DFT results

[PBEsol+DMFT at 600 K with a fixed double counting, paramagnetic] TiTaC2 [P4/mmm]: DMFT-calculated electronic gap of the paramagnet = 0.0 eV, mass renormalisation factor within DMFT = 1.05, Sommerfeld coefficient γ per formula unit from DMFT = 2.9 mJ/(mol K²), largest instantaneous local magnetic moment along one axis from DMFT = 1.50 μB, maximum single-axis long-lived local moment of the paramagnetic phase from DMFT = 0.00 μB
[PBEsol+DMFT at 600 K with a fixed double counting, paramagnetic] monoclinic Ni3IrTe8 [No. 12]: DMFT-calculated electronic gap of the paramagnet = 0.0 eV, mass renormalisation factor within DMFT = 1.11, Sommerfeld coefficient γ per formula unit from DMFT = 14.8 mJ/(mol K²), instantaneous local moment (DFT+DMFT) = 1.009 μB, DMFT persistent local moment = 0.08 μB